Calculated properties

We ran r2SCAN+rVV10 on AlMe3 adsorbed on Si(100)-(2×1), with one OH and one H on each dimer, and every OH on the same side of the row (undissociated, 0.85 molecules/nm²) (remark: at best metastable, as a reacted form is lower in r2SCAN+rVV10) and found that its closest bonding distance of adsorbate Al to surface O is 1.95 angstrom and its largest Δd(Al-C) on adsorption is 0.035 angstrom.
When AlMe3 adsorbed on amorphous InGaZnO4 with 6.9 OH per nm² (undissociated, 0.86 molecules/nm²) is calculated with r2SCAN+rVV10 (remark: one small patch, and a learned potential made the glass; the surface is metastable, as it has a lower form; at best metastable, as a reacted form is lower in r2SCAN+rVV10), the closest bonding distance of adsorbate Al to surface O is 1.89 angstrom and the largest Δd(Al-C) on adsorption is 0.046 angstrom.
We ran r2SCAN+rVV10 on AlCl3 adsorbed on amorphous Si2N2O with 1.7 NH2, 3.4 OH and 3.4 NH per nm² (coverage 0.85 per nm², intact) (remark: one small patch, and a learned potential made the glass; the surface is metastable, as it has a lower form; a bond of the surface opens) and found that its closest bonding distance of adsorbate Al to surface O is 1.76 angstrom, its shortest H···Cl hydrogen-bond distance (surface N-H donor) is 2.57 angstrom and its largest Δd(Al-Cl) on adsorption is 0.115 angstrom.
We ran r2SCAN+rVV10 on AlMe2(OiPr) adsorbed on amorphous SiO2 with 4.1 OH per nm² (undissociated, 0.69 molecules/nm²) (remark: one small patch, and a learned potential made the glass; the surface is metastable, as it has a lower form; at best metastable, as a reacted form is lower in r2SCAN+rVV10) and found that its closest bonding distance of adsorbate Al to surface O is 1.82 angstrom, its closest bonding distance of adsorbate O to surface Si is 1.73 angstrom, its largest Δd(Al-O) on adsorption is 0.189 angstrom and its largest Δd(C-O) on adsorption is 0.061 angstrom.
When AlMeCl2 adsorbed on Ru(0001), with a quarter layer of O in hcp hollows (2×2) (coverage 0.99 per nm², intact) is calculated with rev-vdW-DF2, the closest bonding distance of adsorbate Al to surface O is 1.78 angstrom.
We ran r2SCAN+rVV10 on AlMe3 adsorbed on GaAs(110), with one OH on each top Ga and one H on each top As (undissociated, 0.74 molecules/nm²) (remark: the surface is metastable, as it has a lower form; at best metastable, as a reacted form is lower in r2SCAN+rVV10) and found that its closest bonding distance of adsorbate Al to surface O is 1.91 angstrom and its largest Δd(Al-C) on adsorption is 0.039 angstrom.
When AlEt3 adsorbed on TiN(111), with a full layer of O in the places of the next N, and H on one O in three (undissociated, 1.08 molecules/nm²) is calculated with vdW-DF2 (remark: an idealized termination), the closest bonding distance of adsorbate Al to surface O is 2.02 angstrom.
We ran r2SCAN+rVV10 on adsorbed AlCl3 on amorphous Al2O3 at an OH coverage of 7.2 groups per nm² (undissociated, 0.90 molecules/nm²) (remark: one small patch, and a learned potential made the glass; the surface is metastable, as it has a lower form; a bond of the surface opens) and found that its closest bonding distance of adsorbate Al to surface O is 1.80 angstrom, its shortest H···Cl hydrogen-bond distance (surface O-H donor) is 2.37 angstrom and its largest Δd(Al-Cl) on adsorption is 0.079 angstrom.
When AlMe3 adsorbed on AlN(0001), with OH on three in four of the top Al atoms and H2O on the rest (undissociated, 1.00 molecules/nm²) is calculated with r2SCAN+rVV10 (remark: the slab has an unscreened polarization field; the surface is metastable, as it has a lower form), the closest bonding distance of adsorbate Al to surface O is 1.93 angstrom and the largest Δd(Al-C) on adsorption is 0.044 angstrom.
When AlMe3 adsorbed on 4H-SiC(0001), with one OH on each top Si atom (undissociated, 1.02 molecules/nm²) is calculated with r2SCAN+rVV10 (remark: an idealized termination), the closest bonding distance of adsorbate Al to surface O is 2.06 angstrom and the largest Δd(Al-C) on adsorption is 0.031 angstrom.
We ran r2SCAN+rVV10 on AlMe3 adsorbed on bare α-MoO3(010) (coverage 0.77 per nm², intact) (remark: the gap nearly closes, so it's sensitive to the cell and method; at best metastable, as a reacted form is lower in r2SCAN+rVV10) and found that its closest bonding distance of adsorbate Al to surface O is 1.90 angstrom and its largest Δd(Al-C) on adsorption is 0.041 angstrom.
When AlMe2(OiPr) adsorbed on Mo(110), with half a layer of O in threefold hollows (2×1) (undissociated, 0.89 molecules/nm²) is calculated with vdW-DF2 (remark: at best metastable, as a reacted form is lower in r2SCAN+rVV10), the closest bonding distance of adsorbate Al to surface O is 1.89 angstrom.
When AlCl3 adsorbed on hydroxylated anatase TiO2(001) with 4.7 × 10¹⁴ terminal OH per cm² (undissociated, 0.78 molecules/nm²) is calculated with r2SCAN+rVV10 (remark: the real surface's reconstruction is left out), the closest bonding distance of adsorbate Al to surface O is 1.81 angstrom, the shortest H···Cl hydrogen-bond distance (surface O-H donor) is 2.27 angstrom and the largest Δd(Al-Cl) on adsorption is 0.068 angstrom.